DFT results

[GW (G0W0@r2SCAN)] RbYSe2 (space group R-3m): computed Eg = 3.5 eV
[PBE] BaBeAs2 (space group P21/m): heat of formation = -0.7 eV per atom
[r2SCAN] Ti2Nb3Ge3 (space group Cmcm): D_calc = 7.55 g/cm^3, cohesive energy Ec = 5.65 eV per atom, Fermi-level density of states = 0.735 per eV per atom
[diffusion Monte Carlo on cohesion (with LDA's fixed nodes)] La4O4(SO4)S (space group C2): DMC cohesive energy = 6.20 eV per atom
[PBE] Zr2CN (space group R-3m): bulk elastic modulus = 237 GPa
[r2SCAN] CaHg(CO3)2 (space group R-3): average volume per atom = 12 Å³/atom
[HSE06] BeCO3 (space group P3121): computed Eg = 8.1 eV
[r2SCAN+rVV10] PbS2 (space group P-3m1): D_calc = 6.18 g/cm^3, cohesive energy Ec = 3.17 eV per atom
[r2SCAN] ScNiRh2B (space group Pmma): D_calc = 8.19 g/cm^3, cohesive energy Ec = 5.89 eV per atom, Fermi-level density of states = 0.074 per eV per atom
[HSE06] HBr2 (space group P21/c): computed Eg = 3.1 eV
[PBE] Ti7Fe9Si2 (space group R-3m): highest magnetic moment on any atom = 1.58 Bohr magnetons, magnetic polarization J = 0.49 T, Fermi-level spin polarization magnitude = 2 %, lowest energy among non-FM spin configurations, referenced to FM = 5 meV per magnetic atom
[r2SCAN] CaNi4Cu (space group P-6m2): highest magnetic moment on any atom = 0.57 Bohr magnetons, magnetic polarization J = 0.26 T, Fermi-level spin polarization magnitude = 59 %, lowest energy among non-FM spin configurations, referenced to FM = 29 meV per magnetic atom